Calculated properties

Task: estimate the r2SCAN+rVV10 result for a Cl atom (bonded to Mo, and to Zn of the surface) of intact adsorbed MoO2Cl2 on ZnO(10-10) (wurtzite, clean surface) (adsorption density 0.75 nm⁻²) (remark: partly dissociated, with a bond stretched by over 18%; at best metastable, as a reacted form is lower).
Answer: bond length Cl-Mo 2.73 Å, bond length Cl-Zn (to the surface) 2.25 Å and height above the adsorbate-free surface's top heavy atom 2.0 Å